GGA-PBEsol run on tetragonal PbHg4Se5 [I-4m2, #119] (remark: without LO-TO splitting) finished: highest zone-center phonon = 164 cm-1
HISS run on Ru2ZrN [Cmmm] (remark: doubtful: the k-mesh, or the interpolation on it, may be too coarse; without LO-TO splitting) finished: highest zone-center phonon = 560 cm-1